{"formula": "tetragonal C2CuK", "sg": "P4/mmm, #123", "xc": "GGA-PBEsol", "harmonic average of the effective mass of holes over crystal directions [m0]": 1.030, "G_Hill [GPa]": 17.67, "E_Hill [GPa]": 45.56, "C11 [GPa]": 30.54, "C12 [GPa]": 14.87}
{"formula": "monoclinic Nb2Se6Sr", "sg": "C2/m, #12", "xc": "GGA-PBEsol", "bulk elastic modulus [GPa]": 31}
{"formula": "monoclinic zirconium molybdate", "sg": "C2/m, #12", "case": "[100]–[010] shear strain: +3.38%", "xc": "PET-OMat-S+D3(BJ) (machine-learned potential)", "remark": "without LO-TO splitting", "highest phonon wavenumber at q = 0 (without LO–TO splitting) [1/cm]": 946}
{"formula": "trigonal F6In2Zr", "sg": "P-3m1, #164", "xc": "DFT-LDA", "heat of formation [eV/atom]": -2.97}
{"formula": "orthorhombic Si3Sn2", "sg": "Imm2, #44", "xc": "rMS-RPBEl", "density of electronic states g(E) within roughly 0.2 eV on either side of the Fermi level [states/eV per atom]": 0.050}
{"formula": "BaCaZnSe3", "sg": "Cmcm", "xc": "DFT-LDA", "cell volume per atom [Å3/atom]": 25.5}
{"formula": "HfTiN2O", "sg": "I4mm", "case": "+1.6% biaxial strain in the (110) plane, other dimensions held", "xc": "HSE", "theoretical smallest valence-to-conduction band gap at the same k-point [eV]": 2.455}
{"formula": "orthorhombic Nb2Zr", "sg": "Cmcm, #63", "xc": "DFT-LDA", "theoretical VBM–CBM gap [eV]": 0.00}
{"formula": "orthorhombic CdMg3S2Te2", "sg": "Cmm2, #35", "xc": "r²SCAN", "heat of formation [eV/atom]": -1.15}
{"formula": "L10 AuCu", "sg": "P4/mmm", "case": "-1.6% uniaxial strain along [001]", "xc": "r²SCAN", "remark": "doubtful", "mean Fermi velocity ⟨v_F⟩ [10⁵ m/s]": 9.923}
{"formula": "monoclinic BrClI2Rb2", "sg": "Cm, #8", "case": "m/n superlattice, m = 1, n = 1", "xc": "r²SCAN", "electron effective mass m* [m0]": 0.92}
{"formula": "orthorhombic Au4CuGa", "sg": "Cmmm, #65", "xc": "SCAN+rVV10", "remark": "doubtful: it includes the strain energy of another functional's geometry", "heat of formation [eV/atom]": -0.11}
{"formula": "orthorhombic ZnZr3", "sg": "Pmmn, #59", "case": "in the MgZr3 lattice", "xc": "MS-PBEl", "density of electronic states g(E) within roughly 0.2 eV on either side of the Fermi level [states/eV per atom]": 0.999}
{"formula": "rhombohedral Au3Hf", "sg": "R-3m, #166", "xc": "GGA-PBEsol", "density of electronic states g(E) within roughly 0.4 eV on either side of the Fermi level [states/eV per atom]": 0.957}
{"formula": "tetragonal AuCa4Zn", "sg": "P4/mmm, #123", "xc": "r²SCAN", "phonon-limited in-plane resistivity ρ_ab at 300 K [uOhm cm]": 20.94, "300 K lattice-scattering resistivity along c [uOhm cm]": 15.81, "λ_e-ph": 0.297, "electron MFP at 300 K [nm]": 9.657}
{"formula": "hexagonal Al3Si2Y3Zn", "sg": "P-62m, #189", "xc": "MS-PBEl", "density of electronic states g(E) within roughly 0.2 eV on either side of the Fermi level [states/eV per atom]": 0.379}
{"formula": "Y3O4I", "sg": "P4/mmm", "xc": "GGA-PBEsol", "heat of formation [eV/atom]": -3.26}
{"formula": "monoclinic cadmium tetraphosphide", "sg": "P2_1/c, #14", "xc": "GGA-PBEsol", "lowest optical phonon frequency at Γ (imaginary shown as negative) [1/cm]": 32.59, "lattice thermal conductivity at 300 K, averaged over x, y and z [W/mK]": 0.920, "κ_l,avg (300 K, no isotope scattering) [W/mK]": 0.921}
{"formula": "rhombohedral C2CdNiO6", "sg": "R-3, #148", "xc": "GGA-PBEsol", "theoretical VBM–CBM gap [eV]": 1.60}
{"formula": "trigonal CaNa2S2", "sg": "P-3m1, #164", "xc": "rev-vdW-DF2", "bulk elastic modulus [GPa]": 40}
{"formula": "tetragonal Se2V3", "sg": "I4/mmm, #139", "xc": "rVV10", "cell volume per atom [Å3/atom]": 17.1}
{"formula": "tetragonal IrTa2W2", "sg": "I4/mmm, #139", "xc": "PBEsol+SOC", "theoretical VBM–CBM gap [eV]": 0.00}
{"formula": "cubic BaCrO6SrTa", "sg": "F-43m, #216", "case": "at 6 GPa", "xc": "HSE", "remark": "not the ground state", "magnetic moment per atom [μ_B/atom]": 0.30}
{"formula": "VWRhPt", "sg": "Pmmm", "xc": "r²SCAN", "cell volume per atom [Å3/atom]": 14.3}